## exchange reaction RhCl(PF3)2(g) + SiH2I2(g) → RhI(PF3)2(g) + SiH2ClI(g)
PBE0-D3(BJ)//ωB97X-D3(BJ) results
remark: not checked against measurements
reaction enthalpy at 298 K: -45.8 kJ/mol

## single Pt atom adsorbed on Hf(0001)
transition-state theory on r2SCAN+rVV10 with PBEsol's prefactor results
remark: this method missed its lab check on barriers; the program warned about an electronic state; the slab's magnetism may be an artefact
rate per path of hopping in the easiest direction (25 °C): 1.3e+06 s⁻¹
rate per path of hopping in the easiest direction (100 °C): 2.3e+07 s⁻¹
rate per path of hopping in the easiest direction (250 °C): 6e+08 s⁻¹
rate per path of hopping in the easiest direction (400 °C): 3.7e+09 s⁻¹

## ordered Hf$_{0.5}$Zr$_{0.5}$O$_2$ (Pc), O vacancy adjacent to Sc on the Hf site ($\mathrm{V_{O}}$–$\mathrm{Sc_{Hf}}$), polar orthorhombic phase, Hf and Zr in alternate (001) planes, charge +2, spin 1/2, on the O site with 2 Hf and 1 Zr at a mean 2.11 Å, about C1 symmetry, nucleus: O with 2 Hf at 2.14 to 2.21 Å and 2 Zr at 2.20 to 2.22 Å, 2.72 Å from the atom with the most spin
r2SCAN on HSE06 geometries results
quadrupole coupling eQVzz/h of ¹⁷O: -1.67 MHz
net spin on the atom (in its Voronoi cell): 0.018 electrons

## hydroxylated α-Al$_2$O$_3$(0001) surface with 5.1 terminal and 5.1 bridging OH groups per nm², C atom (bonded to 3 H and C) of intact adsorbed acetic acid, adsorbate coverage of 0.73 per nm²
PBEsol ΔSCF on r2SCAN+rVV10 geometries results
remark: not checked against measurements; a bond of the surface opens
core-level C 1s binding-energy shift (relative to C bonded to 3 H and C in gaseous AcOH): 0.00 eV